Computed values

Calculations on the (010) surface of MgZn3O4 (space group Pmn21) with RPBE (remark: on (010), C next to Zn, H to O) yield a dissociative adsorption barrier of gas-phase CH4 (RPBE) of 1.12 eV, an ETS for CH4 dissociation in RPBE of 1.12 eV and a RPBE dissociative adsorption energy of CH4 (adjacent fragments) of 0.10 eV.